Q: What does DFT (r2SCAN) give for TiRh (space group P4/mmm)?
A: The bulk modulus K is 206 GPa.

Task: estimate the AM05 result for Au₅In (space group R32, No. 155).
Answer: bulk modulus K 140 GPa

Q: What does PET-OMat-S+D3(BJ) (machine-learned potential) give for Y₂GaAlN₄ (space group C2/m, No. 12)?
A: The bulk modulus K is 182 GPa.

Task: estimate the PET-MAD-S 1.6 (machine-learned potential) result for Sr₄In₂Cu₆Sn₃Ge₅ (space group Fmm2, No. 42).
Answer: bulk modulus K 69 GPa